Simulation summary

formula; symmetry; system; method; remark; result
α-Al2O3; R-3c; Mg on Al's site next to interstitial H, net spin 1 μB at charge +1 and 0 μB at charge 0, in a metastable form at charge +1; HISS; "one charge is never the lowest (negative U); from an extrapolated curve; such barriers missed their lab check, and real ones can be far lower"; Marcus capture barrier (hole capture at charge 0) 0.13 eV
amorphous In-Zn oxide (In:Zn = 5:1); -; "In atom (bonded to 5 O and 1 H; to 6 O without the defect; 2.40 Å from the defect) at interstitial H (charge -1; as H on metal; nearest metals In at 1.8 Å, In at 2.3 Å, In at 2.4 Å, In at 3.6 Å and In at 3.7 Å)"; LAK on r2SCAN geometries; "such values missed their lab check, which had only other elements; a learned potential made the glass; usually not the lowest form at this charge; includes a lasting rearrangement of the glass"; quadrupole coupling C_Q of ¹¹⁵In -309 MHz
Al(CH3)2/NiAl(110) adsorption system (Al/Ni-terminated, 5.3 CH3/nm² preadsorbed); -; surface cell area 0.94 nm²; optB88-vdW//rev-vdW-DF2; the same calculation in rev-vdW-DF2 missed its lab check on clean surfaces; "formation energy (against Al(s), CH4(g) and H2(g)) -0.06 eV; change in adsorption energy from the clean surface (positive if weaker) -0.13 eV"
TiAlN2; I4_1/amd; B_i diffusion, B displacing N from its site, fast in-plane direction in (001), B2H6 and H2 each at 1 bar, dilute, no compound formed; r2SCAN+rVV10 + harmonic transition-state theory on rescaled r2SCAN geometries and vibrations; not checked against measurements; "log10 of the permeability in atoms/(m s) (100 °C) -59.4; log10 of the permeability in atoms/(m s) (400 °C) -20.9; log10 of the permeability in atoms/(m s) (800 °C) -2.8"
NH3* + O* → NH2* + OH* on the Si-terminated HfSi(210) surface (b < c < a); -; -; RPBE//rev-vdW-DF2; -; activation barrier from the separately adsorbed reactants 1.45 eV
substitutional Bi on the Ta site in amorphous Ta75Si25; -; averaged over sites; PBEsol on r2SCAN geometries; "not checked against measurements; a learned potential made the glass; only 2 sites gave a value; sites were chosen for an easy hop of the host's atom"; binding energy to a neighbouring Ta vacancy (positive if they attract) 0.64 eV
reaction Si3H8* → SiH3SiH2* + SiH3* on Ni-terminated δ-Ni2Si(100) (axes b < a < c) precovered with 2.9 PF3 per nm²; -; surface cell area 1.05 nm²; RPBE//rev-vdW-DF2; "the layer rearranges into a higher form than its reference, and a lower one may exist; the barrier may be too low, as DFT didn't follow the whole path"; "reverse activation barrier from the separately adsorbed products 1.51 eV; energy of the transition state relative to the gas-phase reactant -0.88 eV"
melt-quenched amorphous InGaZnO4 (quench rate 3 K/ps); -; "O atom (neighbours Ga at 1.84 Å (which has 4 O), Ga at 1.85 Å (4 O), Zn at 2.06 Å (5 O); H at 2.27 Å; 2.27 Å from the defect) at an O vacancy with one H 2.9 Å away (charge -1; as H on metal; the missing O was bonded to 3 In; the metals nearest to the vacant site are In at 1.9 Å, In at 1.9 Å, In at 2.0 Å, Zn at 2.9 Å and Ga at 3.5 Å)"; LAK on r2SCAN geometries; "such values missed their lab check; a learned potential made the glass; metals trap two of the electrons, and in HSE06 such forms are almost never as stable as charge +1; includes a lasting rearrangement of the glass"; "quadrupole coupling C_Q of ¹⁷O -3.45 MHz; field-gradient asymmetry η 0.67"